| Formula | System | Method | Remark | Result |
|---|---|---|---|---|
| (101)-oriented alpha-cristobalite SiO₂ with a silanol number of 4.9 OH/nm2 (all single silanols) | reaction O-La(iPrCp)2* + H2O + H2O → O-La(iPrCp)(OH)* + iPrCpH + H2O (co-reactant's ligand exchange; following O-H* + La(iPrCp)3 → O-La(iPrCp)2* + iPrCpH; the grafted La is bonded to two O and two OH of the surface), 1.63 nm² cell | r2SCAN+rVV10 | not checked against measurements | co-adsorption energy of both molecules before reaction, negative if bound -1.72 eV; reaction energy with reactants and products at infinite separation 0.49 eV; energy of the separated products relative to the separated reactants for the best site identified 0.43 eV; pre-desorption reaction energy E_rxn (vs. separated reactants) -1.01 eV; E_des (both gaseous products) 1.50 eV |
| β-phase Si₃N₄ (0001) surface functionalized with OH at 6.0 groups/nm² and NH at 6.0 groups/nm² | etch step (*N)2(*NH)Si(OH) + H2O(g) + H2O(g) → (*N)2Si(OH)2···*NH2 + H2O(g) (H2O adding across the Si-N back bond (to *NH), with a second H2O as the proton's relay), 1.50 nm² cell | RPBE//r2SCAN+rVV10 | not checked against measurements; the surface is metastable, as it has a lower form | co-adsorption energy of the two reactant molecules (negative if bound) -0.51 eV; ΔE_rxn with reactants and products at infinite separation 1.62 eV; overall reaction energy at the best site identified (reactants and products both separated) 1.66 eV; energy change on forming the adsorbed products from the separated reactants 1.44 eV; E_des of the gaseous product 0.18 eV |
| (100) germanium with a 2×1 dimer reconstruction and every dimer atom singly H-terminated | etch step (*Ge)2(*GeH)GeH + H2O(g) + H2O(g) → (*Ge)2GeH(OH) + *GeH2 + H2O(g) (H2O breaking the Ge-Ge dimer bond, with a second H2O as the proton's relay), 1.28 nm² cell | RPBE//r2SCAN+rVV10 | not checked against measurements | co-adsorption energy of the two reactant molecules (negative if bound) 0.08 eV |